Crystal; Symmetry; System; Method; Result
Co3Pd5; P4/mmm; -3% biaxial strain in the (001) plane; HSE06; "N(E) within ~0.2 eV of E_F 0.403 states/eV per atom; spin polarization near the Fermi level -40.55 %; maximum local spin moment 2.385 μ_B"
H4SnNCl3; R3; -; rev-vdW-DF2; computed minimum vertical band gap 1.869 eV
ordered Ba0.5Sr0.5Al2S4; C222; +2% biaxial strain in the (100) plane, other dimensions held; TPSSh; computed energy band gap 4.84 eV
Ga2 Ge1 Sn1 Sr3; Imm2; -; r²SCAN; computed energy band gap 0.00 eV